{"formula": "Cl-adatom-covered C49-TiSi2(021) (Si-terminated, axes a < c < b)", "case": "slab cell with a surface area of 1.36 nm²", "xc": "rev-vdW-DF2", "remark": "not checked against measurements", "mean formation energy per adsorbate (0.7 per nm², against Cl2(g)) [eV]": -2.36, "mean formation energy per adsorbate (3.7 per nm², against Cl2(g)) [eV]": -2.32, "mean formation energy per adsorbate (5.2 per nm², against Cl2(g)) [eV]": -2.24, "mean formation energy per adsorbate (7.4 per nm², against Cl2(g)) [eV]": -2.13}
{"formula": "gas-phase dissociative ionization e⁻ + SiF3(NHMe) → SiF2(NHMe)⁺ + F + 2 e⁻", "xc": "r²SCAN-D4//ωB97X-D3(BJ)", "remark": "not checked against measurements", "thermochemical threshold energy at 0 K [eV]": 14.23}